Relaxed structures from a DFT study of the etch step *TiI3 + *I → TiI4(g) (the Ti is an adatom, and takes I from the terrace) on Ti(0001) with 3.4 I per nm² on its terrace

They can include metastable forms and reference structures, such as a clean host or a free molecule. Learned potentials proposed many of the starting structures, and made any amorphous part.

A slab (I7Ti65, net moment 13.6 μB), relaxed in r2SCAN+rVV10 with the first 32 atoms held:
72
Lattice="11.7103 0 0 -5.8552 10.1414 0 0 0 22.5" pbc="T T F"
Ti 0 1.69 6
Ti 2.928 1.69 6
Ti 5.855 1.69 6
Ti 8.783 1.69 6
Ti -1.464 4.226 6
Ti 1.464 4.226 6
Ti 4.391 4.226 6
Ti 7.319 4.226 6
Ti -2.928 6.761 6
Ti 0 6.761 6
Ti 2.928 6.761 6
Ti 5.855 6.761 6
Ti -4.391 9.296 6
Ti -1.464 9.296 6
Ti 1.464 9.296 6
Ti 4.391 9.296 6
Ti 1.464 0.845 8.313
Ti 4.391 0.845 8.313
Ti 7.319 0.845 8.313
Ti 10.246 0.845 8.313
Ti 0 3.381 8.313
Ti 2.928 3.381 8.313
Ti 5.855 3.381 8.313
Ti 8.783 3.381 8.313
Ti -1.464 5.916 8.313
Ti 1.464 5.916 8.313
Ti 4.391 5.916 8.313
Ti 7.319 5.916 8.313
Ti -2.928 8.451 8.313
Ti 0 8.451 8.313
Ti 2.928 8.451 8.313
Ti 5.855 8.451 8.313
Ti 8.824 1.725 10.633
Ti 1.407 4.216 10.588
Ti -2.99 6.747 10.638
Ti 2.986 6.802 10.631
Ti 4.42 4.27 10.661
Ti -0.095 6.786 10.659
Ti 4.308 9.208 10.747
Ti -1.312 9.352 10.702
Ti 2.959 1.497 10.827
Ti 0.155 1.752 10.837
Ti 5.785 1.797 10.785
Ti -1.446 4.113 10.773
Ti 5.92 6.775 10.806
Ti 1.472 9.168 10.792
Ti -4.537 9.373 10.824
Ti 7.376 4.205 10.865
Ti 2.894 3.39 12.732
Ti 1.511 5.911 12.675
Ti 10.268 0.772 12.808
Ti 7.412 0.853 12.764
Ti -1.596 5.871 12.777
Ti -2.854 8.497 12.758
Ti 4.31 5.923 12.882
Ti 4.539 0.704 13.056
Ti 8.801 3.259 13.09
Ti 0.157 3.505 13.055
Ti 5.743 3.49 13.107
Ti 7.38 5.929 13.06
Ti -0.048 8.242 13.05
Ti 5.728 8.494 13.075
Ti 2.839 8.343 13.166
Ti 1.487 0.916 13.313
Ti 2.662 4.963 14.886
I -0.041 5.892 15.145
I -0.816 1.971 15.242
I -4.071 8.815 15.243
I 0.84 9.799 15.208
I 3.705 2.297 15.291
I 7.365 4.256 15.39
I 4.223 7.299 15.481

A slab (I7Ti65, net moment 13.1 μB), relaxed in r2SCAN+rVV10 with the first 32 atoms held:
72
Lattice="11.7103 0 0 -5.8552 10.1414 0 0 0 22.5" pbc="T T F"
Ti 0 1.69 6
Ti 2.928 1.69 6
Ti 5.855 1.69 6
Ti 8.783 1.69 6
Ti -1.464 4.226 6
Ti 1.464 4.226 6
Ti 4.391 4.226 6
Ti 7.319 4.226 6
Ti -2.928 6.761 6
Ti 0 6.761 6
Ti 2.928 6.761 6
Ti 5.855 6.761 6
Ti -4.391 9.296 6
Ti -1.464 9.296 6
Ti 1.464 9.296 6
Ti 4.391 9.296 6
Ti 1.464 0.845 8.313
Ti 4.391 0.845 8.313
Ti 7.319 0.845 8.313
Ti 10.246 0.845 8.313
Ti 0 3.381 8.313
Ti 2.928 3.381 8.313
Ti 5.855 3.381 8.313
Ti 8.783 3.381 8.313
Ti -1.464 5.916 8.313
Ti 1.464 5.916 8.313
Ti 4.391 5.916 8.313
Ti 7.319 5.916 8.313
Ti -2.928 8.451 8.313
Ti 0 8.451 8.313
Ti 2.928 8.451 8.313
Ti 5.855 8.451 8.313
Ti -0.024 6.747 10.481
Ti 5.826 1.577 10.659
Ti 3.048 1.74 10.739
Ti 8.816 1.748 10.716
Ti 1.432 4.121 10.722
Ti 1.523 9.25 10.654
Ti -4.366 9.266 10.699
Ti -0.055 1.739 10.762
Ti -1.432 4.226 10.804
Ti 7.411 4.224 10.768
Ti 4.289 4.337 10.791
Ti 5.835 6.647 10.809
Ti 3.037 6.835 10.809
Ti -2.975 6.854 10.767
Ti -1.581 9.312 10.763
Ti 4.356 9.376 10.796
Ti 1.362 5.963 12.718
Ti 0.022 8.382 12.69
Ti 1.455 0.856 12.806
Ti 7.39 0.88 12.789
Ti 5.808 3.291 12.771
Ti -1.394 6.056 12.828
Ti 5.884 8.453 12.863
Ti 4.479 0.843 13.046
Ti 2.899 3.331 12.966
Ti 7.377 5.912 13.046
Ti 10.246 0.865 13.064
Ti 0.041 3.448 13.127
Ti 8.815 3.382 13.068
Ti 2.808 8.517 13.071
Ti -2.938 8.454 13.17
Ti 4.336 5.962 13.288
Ti 0.163 6.919 14.893
I 6.072 4.519 15.232
I 0.71 9.737 15.166
I 2.725 0.443 15.271
I 2.103 4.811 15.276
I 4.52 8.253 15.31
I 10.235 2.508 15.407
I -2.586 6.618 15.455

A slab (I7Ti65, net moment 12.1 μB), relaxed in r2SCAN+rVV10 with the first 32 atoms held:
72
Lattice="11.7103 0 0 -5.8552 10.1414 0 0 0 22.5" pbc="T T F"
Ti 0 1.69 6
Ti 2.928 1.69 6
Ti 5.855 1.69 6
Ti 8.783 1.69 6
Ti -1.464 4.226 6
Ti 1.464 4.226 6
Ti 4.391 4.226 6
Ti 7.319 4.226 6
Ti -2.928 6.761 6
Ti 0 6.761 6
Ti 2.928 6.761 6
Ti 5.855 6.761 6
Ti -4.391 9.296 6
Ti -1.464 9.296 6
Ti 1.464 9.296 6
Ti 4.391 9.296 6
Ti 1.464 0.845 8.313
Ti 4.391 0.845 8.313
Ti 7.319 0.845 8.313
Ti 10.246 0.845 8.313
Ti 0 3.381 8.313
Ti 2.928 3.381 8.313
Ti 5.855 3.381 8.313
Ti 8.783 3.381 8.313
Ti -1.464 5.916 8.313
Ti 1.464 5.916 8.313
Ti 4.391 5.916 8.313
Ti 7.319 5.916 8.313
Ti -2.928 8.451 8.313
Ti 0 8.451 8.313
Ti 2.928 8.451 8.313
Ti 5.855 8.451 8.313
Ti 1.441 4.11 10.597
Ti -2.923 6.723 10.606
Ti 3.014 6.825 10.607
Ti -0.145 6.896 10.604
Ti 8.848 1.741 10.669
Ti 5.804 1.805 10.736
Ti 4.337 4.258 10.696
Ti 1.471 9.143 10.735
Ti 0.084 1.661 10.841
Ti -1.392 4.209 10.795
Ti 7.382 4.21 10.797
Ti 5.871 6.695 10.758
Ti -4.491 9.311 10.836
Ti 4.271 9.269 10.823
Ti -1.31 9.42 10.816
Ti 2.897 1.572 10.9
Ti 1.377 5.911 12.486
Ti 7.365 0.769 12.73
Ti -2.832 8.383 12.786
Ti 10.209 0.844 12.914
Ti 2.919 3.489 12.918
Ti -1.371 5.946 12.914
Ti 4.201 5.962 12.92
Ti 7.461 6.033 12.893
Ti 5.793 3.593 12.986
Ti 5.747 8.313 13.021
Ti 4.574 0.979 13.073
Ti 8.839 3.325 13.055
Ti 0.043 3.407 13.09
Ti 2.775 8.313 13.164
Ti 0.041 8.364 13.226
Ti 1.519 0.775 13.298
Ti 1.21 5.687 14.78
I 6.931 2.135 15.134
I 5.854 5.918 15.18
I -2.219 9.563 15.242
I 5.381 9.927 15.311
I -1.529 4.595 15.379
I 1.863 2.933 15.461
I 1.549 8.246 15.805

A slab (I7Ti65, net moment 12.8 μB), relaxed in r2SCAN+rVV10 with the first 32 atoms held:
72
Lattice="11.7103 0 0 -5.8552 10.1414 0 0 0 22.5" pbc="T T F"
Ti 0 1.69 6
Ti 2.928 1.69 6
Ti 5.855 1.69 6
Ti 8.783 1.69 6
Ti -1.464 4.226 6
Ti 1.464 4.226 6
Ti 4.391 4.226 6
Ti 7.319 4.226 6
Ti -2.928 6.761 6
Ti 0 6.761 6
Ti 2.928 6.761 6
Ti 5.855 6.761 6
Ti -4.391 9.296 6
Ti -1.464 9.296 6
Ti 1.464 9.296 6
Ti 4.391 9.296 6
Ti 1.464 0.845 8.313
Ti 4.391 0.845 8.313
Ti 7.319 0.845 8.313
Ti 10.246 0.845 8.313
Ti 0 3.381 8.313
Ti 2.928 3.381 8.313
Ti 5.855 3.381 8.313
Ti 8.783 3.381 8.313
Ti -1.464 5.916 8.313
Ti 1.464 5.916 8.313
Ti 4.391 5.916 8.313
Ti 7.319 5.916 8.313
Ti -2.928 8.451 8.313
Ti 0 8.451 8.313
Ti 2.928 8.451 8.313
Ti 5.855 8.451 8.313
Ti 8.821 1.714 10.636
Ti 1.414 4.113 10.599
Ti 3.036 6.83 10.58
Ti -0.13 6.893 10.57
Ti 5.808 1.796 10.75
Ti 4.301 4.253 10.693
Ti -2.951 6.705 10.652
Ti 1.51 9.143 10.724
Ti -1.411 4.202 10.795
Ti 7.344 4.225 10.802
Ti 5.926 6.666 10.798
Ti 4.326 9.239 10.818
Ti -4.479 9.339 10.828
Ti -1.296 9.407 10.833
Ti 2.914 1.57 10.896
Ti 0.088 1.696 10.853
Ti 1.425 5.926 12.446
Ti 7.347 0.737 12.736
Ti -2.84 8.394 12.804
Ti 10.188 0.845 12.873
Ti 2.867 3.471 12.926
Ti -1.291 6.001 12.855
Ti 4.198 5.966 12.904
Ti 8.772 3.257 12.983
Ti 5.736 3.588 12.982
Ti 7.503 5.949 13.023
Ti 5.822 8.292 13.033
Ti 4.553 0.984 13.113
Ti -0.017 3.473 13.118
Ti 2.845 8.305 13.184
Ti 0.109 8.366 13.17
Ti 1.485 0.8 13.295
Ti 1.46 5.771 14.731
I 6.71 2.047 15.121
I -2.058 4.769 15.234
I 5.743 5.865 15.214
I -2.397 9.642 15.261
I 5.27 9.896 15.28
I 1.633 3.006 15.49
I 1.481 8.339 15.791

A slab (I3Ti64, net moment 4.4 μB), relaxed in r2SCAN+rVV10 with the first 32 atoms held:
67
Lattice="11.7103 0 0 -5.8552 10.1414 0 0 0 22.5" pbc="T T F"
Ti 0 1.69 6
Ti 2.928 1.69 6
Ti 5.855 1.69 6
Ti 8.783 1.69 6
Ti -1.464 4.226 6
Ti 1.464 4.226 6
Ti 4.391 4.226 6
Ti 7.319 4.226 6
Ti -2.928 6.761 6
Ti 0 6.761 6
Ti 2.928 6.761 6
Ti 5.855 6.761 6
Ti -4.391 9.296 6
Ti -1.464 9.296 6
Ti 1.464 9.296 6
Ti 4.391 9.296 6
Ti 1.464 0.845 8.313
Ti 4.391 0.845 8.313
Ti 7.319 0.845 8.313
Ti 10.246 0.845 8.313
Ti 0 3.381 8.313
Ti 2.928 3.381 8.313
Ti 5.855 3.381 8.313
Ti 8.783 3.381 8.313
Ti -1.464 5.916 8.313
Ti 1.464 5.916 8.313
Ti 4.391 5.916 8.313
Ti 7.319 5.916 8.313
Ti -2.928 8.451 8.313
Ti 0 8.451 8.313
Ti 2.928 8.451 8.313
Ti 5.855 8.451 8.313
Ti 2.872 1.65 10.728
Ti 1.481 4.246 10.742
Ti -1.455 4.265 10.714
Ti 2.884 6.732 10.687
Ti -2.864 6.763 10.688
Ti -1.435 9.338 10.729
Ti 1.427 9.319 10.691
Ti 8.832 1.64 10.783
Ti -0.021 1.691 10.813
Ti 5.855 1.783 10.814
Ti 4.451 4.188 10.789
Ti 7.299 4.204 10.79
Ti 0.009 6.777 10.773
Ti 5.837 6.811 10.784
Ti -4.431 9.253 10.828
Ti 4.44 9.289 10.812
Ti 2.865 8.432 12.834
Ti 7.289 0.785 12.938
Ti 4.373 0.881 12.918
Ti 2.927 3.348 12.899
Ti -0.005 3.412 12.915
Ti 8.862 3.394 12.926
Ti 4.275 5.948 12.906
Ti 7.419 5.996 12.887
Ti -2.867 8.437 12.885
Ti -0.006 8.464 12.945
Ti 1.492 0.837 13.027
Ti -1.45 5.914 12.95
Ti 1.447 5.905 12.963
Ti 10.223 0.807 13.086
Ti 5.881 3.467 13.192
Ti 5.829 8.381 13.175
I 5.85 5.988 15.224
I 7.654 2.319 15.274
I 0.053 0.104 15.385

A slab (I7Ti65, net moment 10.6 μB), relaxed in r2SCAN+rVV10 with the first 32 atoms held:
72
Lattice="11.7103 0 0 -5.8552 10.1414 0 0 0 22.5" pbc="T T F"
Ti 0 1.69 6
Ti 2.928 1.69 6
Ti 5.855 1.69 6
Ti 8.783 1.69 6
Ti -1.464 4.226 6
Ti 1.464 4.226 6
Ti 4.391 4.226 6
Ti 7.319 4.226 6
Ti -2.928 6.761 6
Ti 0 6.761 6
Ti 2.928 6.761 6
Ti 5.855 6.761 6
Ti -4.391 9.296 6
Ti -1.464 9.296 6
Ti 1.464 9.296 6
Ti 4.391 9.296 6
Ti 1.464 0.845 8.313
Ti 4.391 0.845 8.313
Ti 7.319 0.845 8.313
Ti 10.246 0.845 8.313
Ti 0 3.381 8.313
Ti 2.928 3.381 8.313
Ti 5.855 3.381 8.313
Ti 8.783 3.381 8.313
Ti -1.464 5.916 8.313
Ti 1.464 5.916 8.313
Ti 4.391 5.916 8.313
Ti 7.319 5.916 8.313
Ti -2.928 8.451 8.313
Ti 0 8.451 8.313
Ti 2.928 8.451 8.313
Ti 5.855 8.451 8.313
Ti 4.371 4.195 10.533
Ti -4.515 9.357 10.647
Ti 8.723 1.682 10.669
Ti 0.045 1.818 10.726
Ti 7.254 4.239 10.723
Ti 1.417 4.251 10.702
Ti 0.041 6.768 10.74
Ti 1.641 9.343 10.747
Ti 5.86 1.548 10.833
Ti 3.02 1.577 10.801
Ti -1.414 4.265 10.791
Ti -2.921 6.672 10.801
Ti 2.895 6.783 10.764
Ti 6.015 6.76 10.763
Ti 4.428 9.135 10.796
Ti -1.45 9.309 10.764
Ti 10.29 0.818 12.795
Ti 8.781 3.321 12.814
Ti 2.936 3.416 12.751
Ti 5.686 3.356 12.846
Ti 4.502 5.774 12.788
Ti -3.068 8.535 12.79
Ti 0.142 8.551 12.83
Ti 1.388 0.806 12.899
Ti 1.543 5.853 13.014
Ti -1.342 6.057 13.03
Ti 5.958 8.35 13.011
Ti 7.34 0.865 13.11
Ti -0.017 3.454 13.107
Ti 7.41 5.782 13.144
Ti 2.899 8.355 13.162
Ti 4.383 0.814 13.268
Ti 3.932 4.434 15.022
I -1.523 8.551 15.137
I -2.277 4.568 15.244
I 9.144 0.155 15.269
I 1.742 2.416 15.253
I 5.823 6.685 15.382
I 5.8 2.205 15.496
I 2.019 6.505 15.709

A slab (I7Ti65, net moment 10.7 μB), relaxed in r2SCAN+rVV10 with the first 32 atoms held:
72
Lattice="11.7103 0 0 -5.8552 10.1414 0 0 0 22.5" pbc="T T F"
Ti 0 1.69 6
Ti 2.928 1.69 6
Ti 5.855 1.69 6
Ti 8.783 1.69 6
Ti -1.464 4.226 6
Ti 1.464 4.226 6
Ti 4.391 4.226 6
Ti 7.319 4.226 6
Ti -2.928 6.761 6
Ti 0 6.761 6
Ti 2.928 6.761 6
Ti 5.855 6.761 6
Ti -4.391 9.296 6
Ti -1.464 9.296 6
Ti 1.464 9.296 6
Ti 4.391 9.296 6
Ti 1.464 0.845 8.313
Ti 4.391 0.845 8.313
Ti 7.319 0.845 8.313
Ti 10.246 0.845 8.313
Ti 0 3.381 8.313
Ti 2.928 3.381 8.313
Ti 5.855 3.381 8.313
Ti 8.783 3.381 8.313
Ti -1.464 5.916 8.313
Ti 1.464 5.916 8.313
Ti 4.391 5.916 8.313
Ti 7.319 5.916 8.313
Ti -2.928 8.451 8.313
Ti 0 8.451 8.313
Ti 2.928 8.451 8.313
Ti 5.855 8.451 8.313
Ti 1.451 4.259 10.531
Ti -1.354 9.372 10.642
Ti 0.042 1.74 10.726
Ti 8.803 1.744 10.668
Ti 7.273 4.05 10.746
Ti 5.843 6.724 10.742
Ti 2.971 6.788 10.697
Ti 1.554 9.198 10.728
Ti 2.843 1.554 10.762
Ti 5.699 1.739 10.799
Ti 4.427 4.243 10.765
Ti -1.589 4.292 10.832
Ti -2.918 6.743 10.764
Ti -0.141 6.735 10.801
Ti 4.403 9.227 10.793
Ti -4.473 9.333 10.804
Ti 1.492 5.89 12.749
Ti 7.276 0.822 12.801
Ti 10.195 0.87 12.814
Ti 2.753 3.356 12.786
Ti 0.069 3.541 12.842
Ti 7.338 5.742 12.827
Ti -2.786 8.53 12.79
Ti -0.003 8.538 12.893
Ti 4.252 0.803 13.005
Ti 4.298 5.881 13.01
Ti 5.917 8.274 13.037
Ti 1.304 0.833 13.148
Ti 8.792 3.349 13.106
Ti 2.995 8.421 13.101
Ti 5.791 3.461 13.164
Ti -1.483 5.936 13.269
Ti 1.876 4.522 15.019
I -3.54 7.177 15.137
I 1.211 7.425 15.247
I 5.116 9.845 15.248
I 7.272 2.152 15.27
I 2.891 1.761 15.376
I -0.986 4.01 15.493
I 4.624 5.149 15.706

A slab (I7Ti65, net moment 11.4 μB), relaxed in r2SCAN+rVV10 with the first 32 atoms held:
72
Lattice="11.7103 0 0 -5.8552 10.1414 0 0 0 22.5" pbc="T T F"
Ti 0 1.69 6
Ti 2.928 1.69 6
Ti 5.855 1.69 6
Ti 8.783 1.69 6
Ti -1.464 4.226 6
Ti 1.464 4.226 6
Ti 4.391 4.226 6
Ti 7.319 4.226 6
Ti -2.928 6.761 6
Ti 0 6.761 6
Ti 2.928 6.761 6
Ti 5.855 6.761 6
Ti -4.391 9.296 6
Ti -1.464 9.296 6
Ti 1.464 9.296 6
Ti 4.391 9.296 6
Ti 1.464 0.845 8.313
Ti 4.391 0.845 8.313
Ti 7.319 0.845 8.313
Ti 10.246 0.845 8.313
Ti 0 3.381 8.313
Ti 2.928 3.381 8.313
Ti 5.855 3.381 8.313
Ti 8.783 3.381 8.313
Ti -1.464 5.916 8.313
Ti 1.464 5.916 8.313
Ti 4.391 5.916 8.313
Ti 7.319 5.916 8.313
Ti -2.928 8.451 8.313
Ti 0 8.451 8.313
Ti 2.928 8.451 8.313
Ti 5.855 8.451 8.313
Ti 4.357 4.201 10.637
Ti 2.967 6.813 10.625
Ti 5.872 1.718 10.733
Ti 8.722 1.728 10.711
Ti 1.411 4.169 10.705
Ti -2.982 6.69 10.673
Ti -0.066 6.847 10.706
Ti 4.322 9.237 10.673
Ti -1.308 9.333 10.724
Ti 2.961 1.554 10.78
Ti -1.356 4.161 10.796
Ti 7.277 4.343 10.757
Ti 5.927 6.781 10.779
Ti -4.503 9.369 10.751
Ti 0.102 1.755 10.865
Ti 1.514 9.249 10.886
Ti 1.523 5.901 12.742
Ti -2.854 8.495 12.731
Ti 10.228 0.773 12.798
Ti 2.938 3.384 12.847
Ti 4.356 5.837 12.821
Ti -1.539 5.95 12.838
Ti 5.831 3.39 12.897
Ti 8.727 3.466 12.881
Ti 5.721 8.517 12.932
Ti 4.464 0.831 12.991
Ti 7.37 0.869 13.042
Ti 1.519 0.794 13.134
Ti 7.341 6.019 13.116
Ti 2.989 8.234 13.148
Ti 0.022 8.354 13.14
Ti 0.04 3.419 13.33
Ti 2.815 5.494 15.052
I 9.637 2.174 15.197
I -0.057 5.965 15.222
I -4.251 8.573 15.158
I 5.729 4.893 15.315
I 5.817 0.088 15.354
I 2.043 2.578 15.445
I 3.377 8.102 15.994
